DFT results

formula; symmetry; system; method; remark; result
zinc-blende gallium(III) phosphide; F-43m; Ge replacing Ga, charge +1, no free-carrier scattering, 1e20 defects/cm³, 300 K, relaxation-time approximation; HSE06 (partly with r²SCAN force constants) + T-matrix and Boltzmann transport; "the same calculation in r2SCAN missed its lab check on dopants that give free carriers; the defect's scattering is probably a little low"; "frequency below which phonons carry 50% of the heat 2.0 THz; MFP below which phonons contribute 50% of the lattice thermal conductivity 880 nm"
gas-phase reaction ReI3 → ReI2 + I; -; -; PBE0-D3(BJ); -; "Re-I bond distance to the departing ligand in the reactant complex 2.571 angstrom; summed Wiberg-Mayer bond order to the departing ligand 1.01; relaxed force constant of the cleaved bond, before cleavage 164 N/m; net Bader charge on the leaving group in the reactant -0.29 e; D_e to unrelaxed fragments 263 kJ/mol"
H/Si(111) (1 ML, one H on each top Si); -; "surface Si atom (bonded to 3 Si, and to O of the adsorbate; 0.6 Å below the adsorbate-free surface's top heavy atom) beside reacted N2O (split into N2 (with no bond to the surface) and O (on Si)), coverage 0.87 per nm²"; HSE06 ΔSCF on r²SCAN+rVV10 geometries; other products may be lower; "E_B(Si 2p3/2) (adsorbate-free surface E_vac = 0, calibrated to one experimental line) 104.79 eV; ΔBE(Si 2p3/2) vs. the substrate peak 0.73 eV"
B + Mg system (two neutral atoms in free space); -; lowest electronic state found, head-on collision, by centre-of-mass energy; scalar-relativistic MP2; not checked against measurements; "r_min at 1000 eV 0.2474 angstrom; r_min at 3000 eV 0.133 angstrom"
ZrCl4/chlorinated rutile-TiO2(110) (Cl_t 2.6 nm⁻², Cl_br 2.6 nm⁻²); -; coverage 0.87 per nm², intact; RPBE-D3//r²SCAN+rVV10; "not checked against measurements; depends on the slab's thickness"; electronic adsorption energy ΔE_ads, exothermic negative -0.70 eV
tetragonal P42/nmc phase of HfO2 with 1.56% of the O sublattice left vacant without charge compensation; -; stress-free, Hf32O63 cell; r²SCAN; not checked against measurements; tr(ε_∞)/3 4.88
cyclo[CH2CH2CH2CH2CHCH]* → cyclo[CH2CH2CH2CHCHCH]* + H* on Cu(111); -; -; r²SCAN+rVV10//rev-vdW-DF2; not checked against measurements; ΔE_r (each adsorbed species calculated separately) 0.32 eV
bcc potassium metal; -; r2SCAN structure; r²SCAN; -; "ballistic conductance per unit area across the (001) plane 0.328 ×10¹⁵ S/m²; ballistic conductance per unit area across the (110) plane 0.327 ×10¹⁵ S/m²; ballistic conductance per unit area across the (111) plane 0.327 ×10¹⁵ S/m²"
single Au atom on suspended 1H-MoS2 monolayer with a nearest opposite-face pair of S vacancies at 2% biaxial tension; -; -; rev-vdW-DF2 on r²SCAN+rVV10 geometries; "the same calculation in r2SCAN+rVV10 missed its lab check; the top is a crossing of two electronic states"; "ΔE_TS for atom permeation, referenced to the gas-phase atom -0.82 eV; relative energy of the pass-through transition state (zero: adatom on pristine sheet) 0.10 eV"
Ge:Al (Fd-3m, [Al] = 8.1×10²⁰ cm⁻³, 1.85% of Ge sites); -; periodic array of neutral dopants, at the undoped r2SCAN lattice, no spin-orbit coupling, conduction band edge taken at L; HSE06 on r²SCAN geometries; not checked against measurements; "distance of the Fermi level below the top of the valence band when as many holes are added to the undoped host's rigid bands 0.358 eV; rigid-band density of states at the Fermi level of the undoped host at the same hole concentration 3.7e+21 per eV per cm³"
SiCl4 adsorbed on bare Re(0001); -; coverage 0.95 per nm², intact; vdW-DF2; "the same calculation in r2SCAN+rVV10 missed its lab check; at best metastable, as a reacted form is lower in r2SCAN+rVV10"; electronic adsorption energy ΔE_ads, exothermic negative -0.42 eV
Mo3Al; Pm-3n; randomly located molybdenum vacancy defects (V_Mo), 12.0 per 100 lattice sites, or 16% of the Mo sites; PBEsol; -; "mass per unit volume 7.85 g/cm^3; volume dilatation referred to a perfect lattice of as many sites (uncertain by no less than 0.5 percentage points) -3.8 %"